Computed values

Task: estimate the r²SCAN result for defect chalcopyrite HgAl2Se4 (I-4).
Answer: electronic permittivity 6.36, ionic permittivity 4.60, refractive index 2.52, birefringence 0.092, reflectance below the gap 0.187 and electronic polarisability 28.0 Å³ per formula unit

Q: What does r2SCAN and r2SCAN+rVV10 give for orthorhombic cesium lead tribromide (No. 62)?
A: The electronic permittivity is 3.77, the ionic permittivity is 7.77, the refractive index is 1.94, the birefringence is 0.118, the reflectance below the gap is 0.102 and the electronic polarisability is 21.1 Å³ per formula unit.

Task: estimate the r²SCAN result for Ca2GaNbO6 (C2/m).
Answer: electronic permittivity 4.42, ionic permittivity 29.8, refractive index 2.10, birefringence 0.018, reflectance below the gap 0.126 and electronic polarisability 14.7 Å³ per formula unit

Q: What does HSE give for K₃NaP₂O₆F₂ (No. 164)?
A: The electronic permittivity is 2.15, the refractive index is 1.47, the birefringence is 0.020, the reflectance below the gap is 0.036 and the electronic polarisability is 13.8 Å³ per formula unit.

Q: What does r²SCAN give for LaIn(PO₄)₂ (No. 147) (remark: has imaginary modes)?
A: The electronic permittivity is 3.15, the refractive index is 1.77, the birefringence is 0.021, the reflectance below the gap is 0.078, the electronic polarisability is 15.6 Å³ per formula unit and the highest polar longitudinal frequency is 1152 cm-1.

Task: estimate the HSE result for CaBe2As2 (P-3m1).
Answer: electronic permittivity 8.84, refractive index 2.97, birefringence 0.085, reflectance below the gap 0.247 and electronic polarisability 15.2 Å³ per formula unit

Task: estimate the r2SCAN+U and HSE06 result for Ba₂VO₄ (No. 139) (remark: has imaginary modes).
Answer: electronic permittivity 4.49, refractive index 2.12, birefringence 0.017, reflectance below the gap 0.129, electronic polarisability 13.6 Å³ per formula unit and highest polar longitudinal frequency 678 cm-1

Q: What does HSE give for Ba2La2Cu2Ti2O11 (P4/mmm)?
A: The electronic permittivity is 5.00, the refractive index is 2.24, the birefringence is 0.120, the reflectance below the gap is 0.146 and the electronic polarisability is 33.4 Å³ per formula unit.

Task: estimate the r²SCAN result for thortveitite-type Mg2As2O7 (C2/m) (remark: has imaginary modes).
Answer: electronic permittivity 2.97, refractive index 1.72, birefringence 0.054, reflectance below the gap 0.071, electronic polarisability 12.3 Å³ per formula unit and highest polar longitudinal frequency 1080 cm-1

Q: What does HSE give for PdSb₂O₆ (No. 162)?
A: The electronic permittivity is 4.48, the refractive index is 2.12, the birefringence is 0.095, the reflectance below the gap is 0.128 and the electronic polarisability is 14.2 Å³ per formula unit.

Q: What does HSE give for Ba4Ta2WO12 (R3m)?
A: The electronic permittivity is 4.21, the refractive index is 2.05, the birefringence is 0.104, the reflectance below the gap is 0.119 and the electronic polarisability is 33.5 Å³ per formula unit.

Task: estimate the HSE result for NiSnOS (P-1).
Answer: electronic permittivity 8.91, refractive index 2.99, birefringence 0.330, reflectance below the gap 0.248 and electronic polarisability 11.6 Å³ per formula unit